r2SCAN meta-GGA run on tetragonal Sc2AlN3 [I4/mmm, #139], +1% uniaxial strain along [110] finished: minimum optical phonon frequency ω_min at the Γ point (imaginary modes negative) = -112.0 cm⁻¹
PET-OMat-S (machine-learned potential) run on trigonal CdHgZn2S4 [P3m1, #156] finished: average volume per atom = 23.3 A^3/atom